DFT results

compound & symmetry & theory & formation energy per atom [eV/atom] & experimental value \\
\hline
ZrMoAl & Amm2 & r2SCAN meta-GGA & -0.37 & - \\
Li3ZnNb4O12 & P1 & r2SCAN meta-GGA & -2.65 & - \\
Ba2Sn3O8 & C2/m & r²SCAN0 & -2.27 & - \\
2H-molybdenum diselenide & - & r²SCAN+rVV10 & -0.76 & formation enthalpy -234.4 kJ/mol, or -0.8098 eV/atom (298 K, fluorine combustion calorimetry) \\
SnSiTe3 & P21/c & r2SCAN meta-GGA & -0.14 & - \\
GeSbS & P-1 & r²SCAN+rVV10 & -0.12 & - \\
CuAlGeS4 & I-4 & r2SCAN meta-GGA & -0.73 & - \\
SmZnPO & R-3m & r2SCAN meta-GGA & -2.06 & - \\